DFT results

H-Si(100) surface (2×1, 1 H on each dimer atom), etch step (*Si)2(*SiH)Si(OH) + H2O(g) → (*Si)(*SiH)Si(OH)2 + *SiH (H2O breaking the Si-Si back bond), periodic slab with a lateral area of 1.18 nm² by HSE06-D3(BJ)//r2SCAN+rVV10 (remark: not checked against measurements) → adsorption energy before reaction (negative if bound) -0.48 eV, reaction energy (from the separated reactants to the product) -0.19 eV, reaction energy (from the separated reactants to the product, at the best site found) -0.24 eV
α-cristobalite SiO2(101) with 4.9 single silanols per nm², etch step (*O)3SiBr + HF(g) → (*O)2SiBrF + *OH (HF breaking the Si-O back bond), 1.63 nm² cell by HSE06-D3(BJ)//r2SCAN+rVV10 with a ωB97M-V cluster correction (remark: not checked against measurements) → adsorption energy before reaction (negative if bound) -0.58 eV, reaction energy (from the separated reactants to the product) 0.75 eV
H/Si(001)-(2×1), H-covered everywhere but the reaction site, reaction Si3H8(g) → Si2H5* + SiH3* (dissociative adsorption; Si2H5 goes to the Si atom and SiH3 to the Ge atom) at neighbouring atoms of two dimers in one row (bare Si and bare Ge), 2.36 nm² slab cell by HSE06-D3(BJ)//r2SCAN+rVV10 (remark: not checked against measurements) → adsorption energy before reaction (negative if bound) -0.89 eV, reaction energy (from the separated reactants to the product) -2.83 eV
otherwise H-covered 4H-SiC(000-1) with bilayer steps, reaction SiH3CH3(g) → SiH2CH3* + H* (dissociative adsorption) at two neighbouring atoms of a step's edge (bare Si and bare Si), 2.62 nm² cell by rev-vdW-DF2//r2SCAN+rVV10 (remark: not checked against measurements; a structure isn't fully relaxed; its electronic state is in doubt) → adsorption energy before reaction (negative if bound) -0.28 eV, reaction energy (from the separated reactants to the product) -2.93 eV
β-Si3N4(0001) surface with 6.0 NH2/nm² and 6.0 NH/nm², reaction N-SiH2I* + N → N-SiHI* + NH (hydrogen abstraction by a radical; following N-H* + SiH2I2 → N-SiH2I* + HI; the grafted Si is bonded to one NH of the surface), periodic cell with a 1.50 nm² cross section by HSE06-D3(BJ)//r2SCAN+rVV10 (remark: not checked against measurements; no other adsorption site was searched) → adsorption energy before reaction (negative if bound) -0.08 eV
chlorine-terminated Ge(111) surface, reaction SiCl2(g) + Cl* → SiCl3* (insertion in a surface bond) at a surface Ge atom, 1.25 nm² slab cell by HSE06-D3(BJ)//r2SCAN+rVV10 with a CCSD(T) cluster correction (remark: not checked against measurements) → adsorption energy before reaction (negative if bound) -0.33 eV, reaction energy (from the separated reactants to the product) -1.59 eV